Calculated properties

compound, case, theory, remark, log₁₀ of the barrier-crossing rate (s⁻¹ per free site) from the gas phase at 25 °C and 1 Torr, log₁₀ of the barrier-crossing rate (s⁻¹ per free site) from the gas phase at 250 °C and 1 Torr, log₁₀ of the barrier-crossing rate (s⁻¹ per free site) from the gas phase at 600 °C and 1 Torr
dimerized Si(100)-(2×1) with one terminal Si-F bond per dimer atom, "etch step (*Si)2(*SiF)SiF + MeOH(g) → (*Si)2(*SiF)Si(OCH3) + HF(g) (MeOH replacing F), simulation box with 1.18 nm² in-plane area", transition-state theory on RPBE//r2SCAN+rVV10, r2SCAN+rVV10 missed its lab check on barriers, -15.4, -8.2, -4.1